DFT-HSE06 run on Pd2 Si2 Y1 (space group I4/mmm), r2SCAN lattice parameters and atomic positions finished: ⟨vF⟩ = 8.28 ×10⁵ m/s
transition-state theory on optB88-vdW//r2SCAN+rVV10 run on amorphous Ta2O5 with 4.7 OH per nm², reaction Ru(tmm)(CO)3 → Ru(tmm)(CO)2* + CO (Ru(tmm)(CO)3 = tricarbonyl(trimethylenemethane)ruthenium) at a full inhibitor layer of acetylacetone (enol) (bound by Hacac + OH* → C5H7O2* + H2O; 3.1 per nm²), less one molecule per cell,, 1.27 nm² cell, gas at 10 Pa (remark: not checked against measurements; one patch of a glass that a learned potential made; the slab has a lower form; with estimated vibrations) finished: log10 of the rate coefficient for desorption of the gaseous product in s⁻¹ at 250 °C = 12.9
LAK on r2SCAN geometries run on melt-quenched amorphous InGaZnO4 (quench rate 3 K/ps), O atom (bonded to 1 In, 2 Ga and 1 Zn; 3.79 Å from the defect) at an O vacancy holding one H (charge +1; as H on metal; the missing O was bonded to 3 Ga; nearest metals Ga at 1.6 Å, Ga at 2.1 Å, Ga at 2.7 Å, Ga at 2.8 Å and In at 3.3 Å) (remark: such values missed their lab check; a learned potential made the glass; includes a lasting rearrangement of the glass) finished: ¹⁷O quadrupole coupling constant (C_Q) = -2.79 MHz
r2SCAN+rVV10 run on ZrO2:(Lu,Ta) in the polar Pca2₁ phase, on 3.12% and 3.12% of cation sites respectively, zero external stress, single Zr30LuTaO64 SQS cell, concerted ferroelectric switching via tetragonal geometry finished: volume per cation at the transition state = 33.99 Å³, calculated E_gap (at the transition state) = 4.32 eV
r2SCAN+rVV10 run on N-substituted m-phase Hf0.5Zr0.5O2 (P21/c) with an anion-site N fraction of 3.12% and a compensating O-vacancy fraction of 1.56%, epitaxially strained to the (001) plane of the polar phase at 0% biaxial strain, in its own lowest-energy orientation, single Hf16Zr16O61N2 SQS (remark: not checked against measurements) finished: mean strain-clamped static permittivity, electronic plus ionic = 18.4, out-of-plane static permittivity at fixed strain, long axis along the film normal and twofold axis in plane = 15.9, ε∞ (mean) = 4.83, lowest principal static dielectric constant at constant strain = 15.5, intermediate principal low-frequency dielectric constant at constant strain, ionic plus electronic = 19.7, largest principal static dielectric constant at fixed strain = 20.0
ωB97M-V/SMD//B3LYP-D4 run on second intermediate in the aqueous cleavage of the B-O bond of B(OH)2-OSi(OH)3 (a cluster model of borosilicate glass) by water (helped by ethylenediamine), 3 further explicit waters, etchant at 1 mol/L, associative path; at this point: adduct finished: Wiberg bond order (WBO) of the boron–oxygen bond to the leaving group = 0.73, central B atomic charge (IAO) = 0.86 e, IAO partial charge of the leaving oxygen atom = -0.91 e
transition-state theory on ωB97M-V//r2SCAN+rVV10 run on β-Si3N4(0001) with 6.0 NH2 and 6.0 NH per nm², reaction N-HfCl3* + N2H4 → N-HfCl2(NHNH2)* + HCl (co-reactant's ligand exchange; following N-H* + HfCl4 → N-HfCl3* + HCl; the grafted Hf is bonded to one N and three NH2 of the surface), 1.50 nm² cell (remark: r2SCAN+rVV10 missed its lab check on barriers; a higher saddle may lie on the way; the products lie above the transition state) finished: log10 of the rate in s⁻¹ per unoccupied site for gas-phase reactant at 1 Torr crossing the barrier at 100 °C = -9.4, log10 of the rate in s⁻¹ per unoccupied site for gas-phase reactant at 1 Torr crossing the barrier at 200 °C = -7.4, log10 of the rate in s⁻¹ per unoccupied site for gas-phase reactant at 1 Torr crossing the barrier at 300 °C = -6.0, log10 of the rate in s⁻¹ per unoccupied site for gas-phase reactant at 1 Torr crossing the barrier at 400 °C = -5.0, base-10 logarithm of the rate constant (s⁻¹) at 100 °C, with an intermediate as the initial state = -5.0, base-10 logarithm of the rate constant (s⁻¹) at 200 °C, with an intermediate as the initial state = -1.3
rev-vdW-DF2 run on hydroxylated bixbyite In2O3(111), with 3.4 bridging OH per nm², band of the antisymmetric deformation of CH3 bonded to Si (6 modes per cell) at the reacting site after the step O-H* + SiMe3(NMe2) → O-SiMe3* + HNMe2, 1.8 nm² cell (remark: not checked against measurements; the product may have lower forms) finished: IR intensity per cell with the field normal to the surface = 6.8 km/mol
DFT-HSE06 run on nitrogen vacancy near the Al2O3/Al0.25Ga0.75N(0001) interface, 4.0 Å into the Al0.25Ga0.75N from interface 1, the Ga face, (0001), of Al0.25Ga0.75N against Al2O3, total charge +2, reaction: H in the N vacancy → the vacancy + H on a nearby anion (remark: one path at one site in one model; not checked against measurements) finished: forward activation energy = 2.32 eV
scalar-relativistic Hartree-Fock run on Rh–Os pair (neutral atoms, isolated), lowest state found, E(AB) − E(A) − E(B) (remark: not checked against measurements; lacks spin-orbit coupling, which matters here) finished: V(r = 1.8 Å) = 6.539 eV, V(r = 2 Å) = 2.700 eV, V(r = 2.2 Å) = 1.170 eV
scalar-relativistic PBE0 run on Ag–Cd pair (neutral atoms, isolated), lowest state found, E(AB) − E(A) − E(B) (remark: not checked against measurements) finished: V(r = 0.8 Å) = 622.8 eV, V(r = 0.9 Å) = 390.6 eV, V(r = 1 Å) = 253.1 eV, V(r = 1.1 Å) = 165.6 eV, V(r = 1.2 Å) = 110.2 eV, V(r = 1.3 Å) = 72.99 eV
r2SCAN on HSE06 geometries run on 4H-SiC, silicon-site iron, 4H polytype, charge 0, spin 2, on the hexagonal site of Si, about Cs symmetry, nucleus: Fe with 4 C at 1.98 Å, part of the defect and with the most spin finished: net spin within the atom's Voronoi cell = 3.374 electrons